We ran MACE-MPA-0 (machine-learned potential) on Hf2RuRh (P4/mmm) and found that its formation energy is -0.84 eV per atom.
We ran PET-OMat-S (machine-learned potential) on hexagonal IrLaZn (P-62m, no. 189) and found that its elastic constant C44 is 41.70 GPa, its Poisson's ratio (Hill average) is 0.347, its longitudinal speed of sound in a polycrystal is 3.595 km/s, its transverse speed of sound in a polycrystal is 1.738 km/s and its elastic Debye temperature is 210.1 K.
When monoclinic Cl3Tl (C2/m, no. 12) is calculated with LDA (remark: doubtful: it includes the strain energy of another functional's geometry), the formation energy is -0.85 eV per atom. As measured, it has a formation enthalpy of -315.1 kJ/mol (298.15 K).
We ran r²SCAN on the (100) surface of Fe7Co (I4/mmm) (4.0 Å film) and found that its density of states within about 0.2 eV of the Fermi level is 0.934 states/eV per atom, its spin polarisation near the Fermi level is -64.77 % and its largest spin moment on one atom is 2.982 μB.
When NbMo3S3Se5 (Cm) is calculated with r2SCAN+rVV10, the density of states within about 0.4 eV of the Fermi level is 0.316 states/eV per atom.
We ran HSE06 on Rb substituting for Na in monoclinic AsNaSSe (Cc, no. 9) (substitution level 1/8) (remark: doubtful: it includes the strain energy of another functional's geometry) and found that its substitution energy is 0.14 eV.
We ran SevenNet-0 (machine-learned potential) on a neutral missing B atom in cubic B6Fe3Ni20 (Fm-3m, no. 225) (29-atom simulation cell, with respect to the elemental phases) and found that its formation energy is 1.56 eV.
We ran HSEsol on F substituting for O (next to 3 Na, 2 Ni and 1 Pb) in monoclinic Na2NiO4Pb (P2/m, no. 10) (dopant: F, 12.5%) and found that its theoretical gap between filled and empty levels is 0.000 eV, its net spin moment of the cell is 4.924 μB and its largest spin moment on one atom is 1.703 μB.
We ran PBEsol on a (11-20)-oriented surface of rhombohedral Co3Cu5 (R-3m, no. 166) (3.7 Å thick film) and found that its surface energy is 2.25 J/m².
We ran PET-OMat-S (machine-learned potential) on TiFe3Al2 (P4/mmm) and found that its lowest optical phonon at the zone centre (negative if imaginary) is 149.0 cm⁻¹.
We ran r²SCAN on Bi substituting for S (site 2 of 4) in monoclinic B2S4Sr (Cc, no. 9) (substitution level 1/24) and found that its net spin moment of the cell is 1 μB.
We ran r²SCAN on tetragonal Ni2PtRu (I-4m2, no. 119) and found that its lattice constant a is 3.637 Å, its lattice constant c is 7.531 Å, its density is 13.79 g/cm³, its mean distance to the nearest neighbour is 2.571 Å and its shortest distance between two atoms is 2.571 Å.
When Cl substituting for S in a sheet of O6S2Sr (dopant: Cl, 25%) is calculated with r²SCAN (remark: doubtful), the ionization energy is 6.91 eV.
We ran PBEsol on a neutral Au vacancy (site 2 of 4) in Au3CuSn4 (P-3m1) (48-atom cell) and found that its density of states within about 0.4 eV of the Fermi level is 0.361 states/eV per atom.
We ran PBEsol on Mg5STe3Se (Cm) and found that its hole mass (harmonic mean over directions) is 0.560 m_e and its energy of mixing from Mg5SSe4 and Mg5STe4 in the Imm2 structure is 5.604 meV/atom.
We ran LDA on monoclinic Ge4Hf4NiPdPt2 (Cm, no. 8) (remark: doubtful: it includes the strain energy of another functional's geometry) and found that its formation energy is -0.90 eV per atom.